First-principles data

Formula; Space group; System; Theory; Result
Al2Zn2Ca; I4/mmm; (1 0 0) surface, 4.1 Å film; r2SCAN; "average nearest-neighbor distance 2.598 Å; geometric slab thickness excluding atomic radii 2.242 Å; shortest interatomic contact 2.437 Å"
NaLuO2; R-3m; (10-10) surface, 4.8 Å film; r2SCAN; "average nearest-neighbor distance 2.098 Å; geometric slab thickness excluding atomic radii 5.048 Å; shortest interatomic contact 1.956 Å"
AgYMg2; F-43m; (1 1 0) surface, 9.9 Å film; r2SCAN; "average nearest-neighbor distance 2.907 Å; geometric slab thickness excluding atomic radii 9.676 Å; shortest interatomic contact 2.762 Å"
AgScF4; P21/c; (0 1 0) surface, 12.9 Å film; r2SCAN; "average nearest-neighbor distance 2.033 Å; geometric slab thickness excluding atomic radii 12.09 Å; shortest interatomic contact 1.912 Å"
Mo3Ta4; R-3m; (0001) surface, 13.1 Å film; r2SCAN; "average nearest-neighbor distance 2.679 Å; geometric slab thickness excluding atomic radii 11.63 Å; shortest interatomic contact 2.540 Å"
CdCsAs; P4/nmm; (1 0 0) surface, 6.9 Å film; HSE06; "average nearest-neighbor distance 3.017 Å; geometric slab thickness excluding atomic radii 5.252 Å; shortest interatomic contact 2.623 Å"
Ni6SiS2; I4mm; (1 0 0) surface, 3.5 Å film; r2SCAN; "average nearest-neighbor distance 2.205 Å; geometric slab thickness excluding atomic radii 3.002 Å; shortest interatomic contact 2.136 Å"
In2CuSb2; P21/c; (0 0 1) surface, 11.2 Å film; r2SCAN; "average nearest-neighbor distance 2.630 Å; geometric slab thickness excluding atomic radii 10.62 Å; shortest interatomic contact 2.572 Å"
Au3Hf2; I4/mmm; (1 1 0) surface, 4.9 Å film; r2SCAN; "average nearest-neighbor distance 2.768 Å; geometric slab thickness excluding atomic radii 2.760 Å; shortest interatomic contact 2.752 Å"
BiSbSeTe2; R-3m; sheet, 1 layer; r²SCAN+D3(BJ); "average nearest-neighbor distance 3.009 Å; thickness between the outermost atoms 7.147 Å; length of lattice vector a 4.237 Å"
AlCu2Zr5; I4/mmm; (1 0 0) surface, 4.3 Å film; r2SCAN; "average nearest-neighbor distance 2.663 Å; geometric slab thickness excluding atomic radii 2.511 Å; shortest interatomic contact 2.546 Å"
Ti2WSi2; -; (101) film, about 11 Å thick (on the ordered crystal's own axes), with Zr for the outermost Ti; PBEsol; "average nearest-neighbor distance 2.468 Å; thickness between the outermost atoms 10.02 Å; nearest-neighbour distance from a substitution site to the rest of the slab 2.563 Å"
WZn2MgN4; I-42m; (1 0 0) surface, 11.7 Å film; HSE06; "average nearest-neighbor distance 1.898 Å; geometric slab thickness excluding atomic radii 11.59 Å; shortest interatomic contact 1.798 Å"
VTi2HfO8; Immm; (0 1 0) surface, 9.8 Å film; r2SCAN; "average nearest-neighbor distance 1.889 Å; geometric slab thickness excluding atomic radii 9.062 Å; shortest interatomic contact 1.695 Å"
Rb2Cu2ZrS4; C2/m; (010) surface, 3.8 Å film; r2SCAN; "average nearest-neighbor distance 2.472 Å; geometric slab thickness excluding atomic radii 3.989 Å; shortest interatomic contact 2.195 Å"
Ag2Al; C2/c; (001) surface, 6.9 Å film; r2SCAN; "average nearest-neighbor distance 2.798 Å; geometric slab thickness excluding atomic radii 4.890 Å; shortest interatomic contact 2.787 Å"